TaWCr2 [Fm-3m] was studied in r²SCAN, where its bare conduction-electron plasma energy E_p equals 6.24 eV, its lowest plasmon energy equals 16.93 eV, its solar absorptance of an opaque sample equals 38 %, its visible transmittance T_vis at a film thickness of 10 nm equals 15 % and its average interband contribution to Im(ε) in the 800–2500 nm range equals 36. La4AsSe3 [Cmmm, #65] was studied in r2SCAN+rVV10, where its bare conduction-electron plasma energy E_p equals 4.46 eV, its lowest principal unscreened plasma frequency equals 4.31 eV, its lowest plasmon energy equals 1.79 eV, its photon-energy span of the clear window above the plasmon equals 0.00 eV, its solar absorptance of an opaque sample equals 52 % and its visible transmittance T_vis at a film thickness of 10 nm equals 74 %.